Calculated properties

At the DFT (r2SCAN) level, LaNi4Si (lanthanum nickel silicide) (Cmmm) shows a bulk modulus of 148 GPa.

At the r2SCAN+U level, double perovskite Ba2CoWO6 shows a formation energy of -2.63 eV per atom.

According to DFT (r2SCAN), a (110) slab of B2 ScIr (Pm-3m) (remark: on (110), O next to Sc, H to Ir and Sc) has a barrier to splitting adsorbed H2O in r2SCAN of 0.22 eV and a transition-state energy for splitting H2O in r2SCAN of -0.659 eV.

According to r2SCAN+DMFT on the frontier bands at 600 K, paramagnetic, Al2VO5 (aluminum vanadium oxide) (Cmcm) (bands: r2scan, kelvin: 600) has a paramagnet's gap by DMFT on the frontier bands of 3.0 eV and a paramagnet's lasting local moment along one axis by DMFT on the frontier bands of 1 μB.

At the DFT (r2SCAN) level, NaH (sodium hydride) (Fm-3m) shows a theoretical least direct gap of 5.26 eV.

At the DFT (r2SCAN) level, Pd7CdAs2 (palladium cadmium arsenide) (I4/mmm) shows a density of 10.23 g/cm³, an energy above competing phases of 13 meV/atom, a cohesive energy of 3.94 eV/atom and a states at Fermi level of 0.43 per eV per atom.

At the DFT (r2SCAN) level, Y11TaF36 (C2) shows a volume of 11.5 Å³ per atom.

According to DFT (r2SCAN), the Y-Cu-Ag compound Y2Cu2Ag (Cmmm) has a density of 6.73 g/cm³, an energy above competing phases of 7 meV/atom, a cohesive energy of 4.05 eV/atom and a states at Fermi level of 0.67 per eV per atom.

According to DFT (r2SCAN), LiCuAl2Te4 (lithium copper aluminum telluride) (I-4) has a density of 4.62 g/cm³, an energy above competing phases of 10 meV/atom and a cohesive energy of 3.35 eV/atom.

At the DFT (r2SCAN) level, Ag8Hg4NiGe3O16 (P1) shows a largest atomic moment of 0.62 μB, a magnetisation of 0.00 T and a lead of parallel spins over the best other order of 6 meV per magnetic atom.

At the DFT (r2SCAN) level, NdCu4Si2 (neodymium copper silicide) (P4_2/mnm) shows a shear modulus of 35 GPa and a Young's modulus of 96 GPa.

At the DFT (r2SCAN) level, Sc16Ge15O50(CO6) (R-3m) shows a volume of 9.9 Å³ per atom.

At the DFT (r2SCAN) level, Zr3NiN (zirconium nickel nitride) (Cmcm) shows a formation energy of -1.05 eV per atom.

According to DFT (r2SCAN), cupromolybdite (Cu3Mo2O9) has a mass that the first step gives off as O2 of 3.0 %.

According to hybrid DFT (HSE06), La3In5O12 (lanthanum indium oxide) (Ia-3d) has a net magnetic moment of 0.00 μB per atom.

According to r2SCAN+rVV10, a neutral Sc monovacancy (V_Sc) in YScSe2 (yttrium scandium selenide) (R3m) (scandium-rich environment) has a formation energy of 1.12 eV.

At the DFT (r2SCAN) level, HfCd8Zn7Si16P32 (I-4) shows a formation energy of -0.32 eV per atom.

At the r2SCAN+rVV10 level, TlCe2O2 (thallium cerium oxide) (I4/mmm) shows an elongation of the equilibrium shape of 1, a flatness of the equilibrium shape of 1.2, a mean surface energy of the equilibrium shape of 0.912 J/m² and a formation energy of a 5 nm particle of -2.451 eV per atom.

At the DFT (r2SCAN) level, DyMnGe (Pnma) shows a formation energy of -0.71 eV per atom.

At the r2SCAN+rVV10 level, LiAuI4 (lithium gold iodide) (P2_1/c) shows a formation energy of -0.50 eV per atom.

At the DFT (r2SCAN) level, Ba2Ni6As5 (barium nickel arsenide) (I4/mmm) shows a net magnetic moment of 0.00 μB per atom.

At the r2SCAN+U level, mullite-type SmMn2O5 shows a volume of 11.3 Å³ per atom.

According to rev-vdW-DF2, Bi4Sb2Se3 (P-3m1) has a formation energy of -0.16 eV per atom.

According to DFT (r2SCAN), LuTiGe (lutetium titanium germanide) (P4/nmm) has a theoretical band gap of 0.00 eV.